First-principles data

Task: estimate the r²SCAN+U result for Cs3MnO4 in #62.
Answer: density ρ 4.71 g/cm³ and energy above the lowest-energy combination of other phases -165 meV per atom

Task: estimate the r2SCAN result for Cs2GeCl3F in #62.
Answer: density ρ 3.34 g/cm³, energy above the lowest-energy combination of other phases 32 meV per atom and cohesive energy Ec 3.42 eV per atom

Task: estimate the r²SCAN+rVV10 result for ordered CdAs0.25P0.75 in #4.
Answer: density ρ 5.88 g/cm³, energy above the lowest-energy combination of other phases 25 meV per atom and cohesive energy Ec 2.50 eV per atom

Q: What does r2SCAN give for ordered CsSn0.5Ge0.5 in #120?
A: The density ρ is 4.38 g/cm³, the energy above the lowest-energy combination of other phases is 18 meV per atom and the cohesive energy Ec is 2.47 eV per atom.

Q: What does r2SCAN give for AuO2 in #136?
A: The density ρ is 10.73 g/cm³, the cohesive energy Ec is 2.93 eV per atom and the N(EF) is 0.276 per eV per atom.

Q: What does r2SCAN give for AlSi2 in #141?
A: The density ρ is 2.10 g/cm³, the energy above the lowest-energy combination of other phases is 234 meV per atom, the cohesive energy Ec is 4.08 eV per atom and the N(EF) is 0.26 per eV per atom.

Task: estimate the r²SCAN+rVV10 result for ScZrN2 in #166.
Answer: density ρ 5.86 g/cm³, energy above the lowest-energy combination of other phases 11 meV per atom, cohesive energy Ec 7.12 eV per atom and N(EF) 0.24 per eV per atom

Task: estimate the r²SCAN+rVV10 result for PbIn2Te3 in #71.
Answer: density ρ 7.24 g/cm³, energy above the lowest-energy combination of other phases 62 meV per atom, cohesive energy Ec 3.02 eV per atom and N(EF) 0.49 per eV per atom

Q: What does r2SCAN give for Sr4TiNb2WO12 in I4/mmm?
A: The density ρ is 6.26 g/cm³, the energy above the lowest-energy combination of other phases is 67 meV per atom, the cohesive energy Ec is 6.41 eV per atom and the N(EF) is 0.20 per eV per atom.

Task: estimate the r2SCAN result for BeIn6Te4 in P63mc.
Answer: density ρ 5.41 g/cm³, energy above the lowest-energy combination of other phases 209 meV per atom, cohesive energy Ec 2.62 eV per atom and N(EF) 0.08 per eV per atom

Q: What does r2SCAN give for KBa5Ru2H12OF in #83?
A: The density ρ is 5.03 g/cm³, the energy above the lowest-energy combination of other phases is 47 meV per atom and the cohesive energy Ec is 3.53 eV per atom.

Q: What does r2SCAN give for HgBe4Te4 in #160?
A: The density ρ is 5.66 g/cm³, the energy above the lowest-energy combination of other phases is 43 meV per atom and the cohesive energy Ec is 3.12 eV per atom.

Q: What does r2SCAN give for V5MoGeSi in #25?
A: The density ρ is 7.03 g/cm³, the energy above the lowest-energy combination of other phases is 6 meV per atom, the cohesive energy Ec is 5.14 eV per atom and the N(EF) is 1.12 per eV per atom.

Task: estimate the r2SCAN result for BaPd5Sb4 in #12.
Answer: density ρ 7.91 g/cm³, energy above the lowest-energy combination of other phases 114 meV per atom, cohesive energy Ec 3.82 eV per atom and N(EF) 0.49 per eV per atom

Task: estimate the r²SCAN+U result for ZrW3O8 in #221.
Answer: density ρ 10.29 g/cm³ and energy above the lowest-energy combination of other phases 43 meV per atom

Task: estimate the r2SCAN result for Sr2AuSi3 in Fmmm.
Answer: density ρ 5.36 g/cm³, energy above the lowest-energy combination of other phases 6 meV per atom, cohesive energy Ec 4.19 eV per atom and N(EF) 0.22 per eV per atom